crystal, system, theory, remark, "electrical resistivity due to phonon scattering at 673 K, current along a [micro-ohm cm]", electron-phonon resistivity at 673 K along [010] [micro-ohm cm], phonon-limited electrical resistivity along c at 673 K [micro-ohm cm], "ρ_ph,avg at 673 K (average over directions) [micro-ohm cm]"
2H Cu₃Al martensite, a < b setting, PBEsol + Boltzmann transport, the same calculation in r2SCAN missed its lab check, 8.28, 12.3, 12.3, 10.6